Calculated properties

1. Tl2TiF6 [P-3m1]: HSE formation energy per atom -2.9 eV/atom
2. Cs3BiS4 [R3c]: r²SCAN calculated band gap 1.7 eV
3. SnMgY [I4/mmm]: GGA-PBEsol 300 K nanowire resistivity for a square cross section 8 nm on a side 37.9 μΩ·cm
4. ScRhSb [F-43m]: PBEsol with the coupling to phonons Sommerfeld constant γ 9.28 mJ/(mol K²)
5. Ag$_{2}$SrGeSe$_{4}$ [I222]: r2SCAN+rVV10 calculated density 5.72 g/cm^3, cohesive energy (E$_{coh}$) 3.68 eV/atom
6. Be$_{2}$NaF$_{5}$ [P321]: r2SCAN+rVV10 calculated smallest direct band-gap energy E$_{g}$,dir 7.94 eV
7. hexagonal delafossite CuYO$_{2}$: a calculation of effective masses (r2SCAN on HSE06's structure, without spin-orbit coupling) average hole effective mass 3.54 mₑ, conduction-band density of states effective mass 1.98 mₑ, electron effective mass in the lightest direction 0.82 mₑ, heaviest principal electron mass 0.88 mₑ, interband spacing to the next-higher band at the electron band edge 0.79 eV, hole density-of-states effective mass 13.23 mₑ
8. Cs2In3 [I4/mmm]: r2SCAN, for the best-conducting or the mean polarisation threshold energy for interband transitions to give ε″ = 1 (most conductive or averaged polarisation) 0.40 eV
9. BiAcTe [P4/nmm]: r²SCAN V/N 36 Å³/atom
10. LuAgCdSe3 [Imm2]: r2SCAN+rVV10 static relative permittivity 25
11. ZnBa$_{2}$As$_{2}$ [Ibam]: r²SCAN total magnetic moment per atom 0.0 μ_B/atom
12. Al$_{2}$Ba$_{3}$Ge$_{2}$ [Immm]: GGA-PBEsol electron-phonon resistivity at 300 K along the direction of highest conductivity 46.86 μΩ·cm, resistivity anisotropy ρ$_{max}$/ρ$_{min}$ 25.09, ρ$_{ph}$(77 K) from Ziman's resistivity formula 19.42 μΩ·cm, relative temperature coefficient of the electron-phonon resistivity, d(ln ρ)/dT, at 300 K 0.352 % per K, Drude scattering time τ at 300 K 10.6 fs, plasma frequency (PBEsol) 2.12 eV
13. Ti$_{3}$Ga$_{2}$Ca$_{3}$O$_{12}$ [Ia$\bar{3}$d]: r2SCAN, of the electrons alone, at long wavelengths real part of the refractive index 1.965, birefringence Δn 0.000
14. Pb2Ta2O7 [Cmc21]: HSE ε$_{inf}$ 4.96, min ω$_{opt}$(Γ) 38 cm^-1, wavenumber of the highest vibrational mode at the Brillouin zone center with TO–LO splitting 874 cm^-1
15. PbF2 [Amm2]: r²SCAN ε$_{inf}$ 3.51, min ω$_{opt}$(Γ) 17 cm^-1, wavenumber of the highest vibrational mode at the Brillouin zone center with TO–LO splitting 374 cm^-1, average polar-mode frequency ⟨ω⟩ 52 cm^-1; vs observed: PbF2 (fluorite, Fm-3m): electronic permittivity 2.9 (approximate value)
16. Zr$_{2}$Hf$_{2}$C$_{3}$Cl$_{2}$ [P$\bar{3}$m1]: r2SCAN+rVV10 formation energy per atom -1.5 eV/atom